Simulation summary

Q: What does DFT-r2SCAN give for CoYPO (space group P4/nmm, #129)?
A: The density is 5.60 g/cm^3, the energy relative to competing phases is 3 meV atom⁻¹, the cohesive energy is 5.89 eV per atom and the total density of states (TDOS) at E$_{F}$ is 0.21 per eV per atom.

Task: estimate the PBE0 result for RhY$_{11}$F$_{36}$ (space group P1, #1).
Answer: formation energy -4.0 eV per atom

Task: estimate the DFT-r2SCAN result for Ba2TaN3 (space group C2/c).
Answer: density 6.79 g/cm^3, energy relative to competing phases -256 meV atom⁻¹ and cohesive energy 5.72 eV per atom

Task: estimate the DFT-HSE06 result for In4Sb3N (space group P-43m).
Answer: calculated band gap 0.0 eV

Q: What does r²SCAN+rVV10 give for Ga$_{7}$ZnSr$_{2}$ (space group P$\bar{4}$m2, #115)?
A: The formation energy is -0.5 eV per atom.

Task: estimate the DFT-HSE06 result for Pd$_{2}$CaAsP (space group I4/mmm, #139).
Answer: calculated band gap 0.0 eV

Task: estimate the DFT-r2SCAN result for the (111) facet of TlTh$_{2}$ (space group I4/mcm, #140).
Answer: surface energy 1.1 J/m^2

Task: estimate the DFT-r2SCAN result for Mn4RuGe3 (space group P-31m).
Answer: G 56 GPa and elastic modulus 146 GPa

Task: estimate the r²SCAN+rVV10 result for Cs8Cu16ZrV7Se32 (space group P1).
Answer: magnetic moment per atom 0.0 μB/atom

Q: What does r²SCAN+U+rVV10 give for MnO2 (space group I4/m)?
A: The density is 4.31 g/cm^3 and the energy relative to competing phases is 31 meV atom⁻¹.
Experiment gives it a density of 4.21 g/cm³ (α).

Q: What does DFT-r2SCAN give for PtCaGe (space group Pnma, #62)?
A: The G is 40 GPa and the elastic modulus is 105 GPa.

Task: estimate the r²SCAN+rVV10 result for SnGaAgSe$_{4}$ (space group I$\bar{4}$, #82).
Answer: bulk elastic modulus 35 GPa

Q: What does DFT-r2SCAN give for Fe$_{2}$GdGeC (space group Cmcm, #63)?
A: The max. atomic moment is 6.97 Bohr magnetons, the saturation magnetisation μ_0M_s is 0.00 T, the magnitude of the spin polarisation P at the Fermi energy is 0.00 % and the ferromagnetic stabilization energy relative to the lowest competing magnetic order is -125 meV per magnetic atom.

Q: What does RPBE give for the (100) facet of Bi$_{2}$AuPd$_{8}$ (space group C2/m, #12)?
A: The O adsorption energy (RPBE) is 1.96 eV, the CO adsorption energy (RPBE) is -1.29 eV and the O adsorption energy minus CO adsorption energy (RPBE) is 3.25 eV.

Q: What does DFT-r2SCAN give for the (001) surface of Ti8N5 (space group P-4m2)?
A: The adsorption energy of the undissociated H$_{2}$ molecule with the r²SCAN meta-GGA is -0.34 eV.

Task: estimate the r²SCAN+rVV10 result for Ge$_{7}$OsTe$_{16}$ (space group I$\bar{4}$, #82).
Answer: volume per atom 33 Å³/atom

Q: What does r²SCAN+rVV10 give for the (110) surface of Ba2YbTaO6 (space group Fm-3m)?
A: The surface energy is 1.7 J/m^2.

Task: estimate the DFT-r2SCAN result for the (10-10) surface of La3ZnAlS7 (space group P63).
Answer: valence band maximum below the vacuum level 5.6 eV

Task: estimate the HSE06+D3 result for Sn$_{2}$RbCsO$_{3}$ (space group R$\bar{3}$m, #166).
Answer: formation energy -1.5 eV per atom

Q: What does r²SCAN+U give for Ti$_{2}$PbO$_{5}$ (space group Pmmn, #59)?
A: The G is 37 GPa and the elastic modulus is 89 GPa.

Q: What does DFT-r2SCAN give for Co2Ni2Cu (space group P-3m1)?
A: The formation energy is 0.0 eV per atom.

Task: estimate the DFT-PBEsol result for AlCuMgLi (space group F$\bar{4}$3m, #216).
Answer: formation energy -0.2 eV per atom

Task: estimate the a learned potential, on slabs that it relaxed and DFT didn't result for HfNbO4 (space group I41md).
Answer: weighted surface energy ⟨γ⟩ from the Wulff construction (slabs optimised with an ML potential, not with DFT) 1.32 J/m^2, percentage area of the dominant form in the equilibrium habit, from slabs optimised with a machine-learned interatomic potential and not DFT 56 %, equilibrium crystal shape (ECS) flatness (slabs relaxed by ML potential, not DFT) 1, equilibrium morphology elongation (slabs optimised with an ML potential, not with DFT) 1.497 and sphericity of the equilibrium crystal shape from slabs relaxed with a machine-learning potential rather than DFT 0.90

Task: estimate the r²SCAN+rVV10 result for the (132) facet of Zn$_{2}$HgS$_{3}$ (space group Imm2, #44).
Answer: surface energy 0.6 J/m^2